{"compound": "Ti2TaGe2", "space_group": "P4/mbm", "method": "PBEsol+DMFT", "largest persistent d-electron local moment in the paramagnet [μ_B]": 0.096, "highest instantaneous on-site magnetic moment of the d electrons [μ_B]": 1.618, "quasi-particle mass in units of the bare band mass": 1.095}